formula, system, theory, remark, initial-state ΔBE(O 1s) vs. the O mean in the defect-free film [eV], "O 1s BE shift (initial state only, same atom, defective minus pristine) [eV]"
a-InGaZnO4 obtained at a quenching rate of 270 K ps⁻¹, "O atom (bonded to 1 In, 1 Ga and 1 Zn; to 1 In, 1 Ga and 2 Zn without the defect; 3.36 Å from the defect) at interstitial H (charge -1; as a hydroxyl; nearest metals Ga at 2.5 Å, Zn at 2.6 Å, Zn at 2.7 Å, In at 2.7 Å and Zn at 2.8 Å)", r²SCAN, "not checked against measurements; a learned potential made the glass; it may ionize in a larger cell; metals trap two of the electrons, and in HSE06 such forms are almost never as stable as charge +1; includes a lasting rearrangement of the glass; without the cell's charged background, about 0.2 eV higher per unit of positive charge; with the core hole its sign may differ", -0.26, -0.82